Within PBE0-D3(BJ)//ωB97X-D3(BJ), the gas-phase reaction Ir(Me-amd)(CO)₂ + N₂H₄ → Ir(Me-amd)(NH₂)₂(CO)₂ (Me-amd: N,N'-dimethylacetamidinate) (remark: the same calculation in ωB97M-V missed its lab check on activation energies; spin-contaminated) is found to have an activation enthalpy at 298 K (from separated reactants, singlet path) of 190.1 kJ/mol.